First-principles data

Compound  Space group  Case  Functional  Result
ScY2AlN4  P2/m, No. 10  -  r²SCAN  orientationally averaged effective hole mass (harmonic average) 0.380 mₑ
WRuAl2  Amm2  -  GGA-PBEsol  density of states within about 0.2 eV of the Fermi energy 0.723 states/eV per atom
Mg6Hf2ZrIn3  C2/m, No. 12  pressurized to 4 GPa  r²SCAN  lowest Γ-point phonon frequency excluding acoustic modes (imaginary reported as negative) 81.29 cm^-1
Zr3C2  P-3m1, No. 164  -  r²SCAN  mean atomic volume 15.7 Å³/atom
Al4NAs2Sb  I-42m, No. 121  pressurized to 0.5 GPa  r²SCAN  mean atomic volume 20.0 Å³/atom
Li4Sr3Sn2N6  C2/m, No. 12  -  HSE  calculated energy band gap 2.56 eV
MgTiPtZn  F-43m  -  HSE  density of states within about 0.2 eV of the Fermi energy 0.375 states/eV per atom; average band velocity magnitude at EF 3.557 10⁵ m/s; G_Hill 55.57 GPa; VRH Young's modulus 146.1 GPa; elastic stiffness constant C11 167.1 GPa; elastic stiffness constant C12 113.6 GPa
La4IrZn3  P4/mmm, No. 123  -  PET-OMat-S (machine-learned potential)  mean atomic volume 25.7 Å³/atom
YAlF6  Fm-3m, No. 225  -  GGA-PBEsol  formation energy -3.85 eV per atom
MgAs4O8  P-1, No. 2  -  r²SCAN  lowest Γ-point phonon frequency excluding acoustic modes (imaginary reported as negative) -200.1 cm^-1
SrMg2H6  P4/mmm, No. 123  -  MS2  orientationally averaged effective hole mass (harmonic average) 0.664 mₑ
K2NaRbAg2Bi2  Pm  -  GGA-PBEsol  me* 0.16 mₑ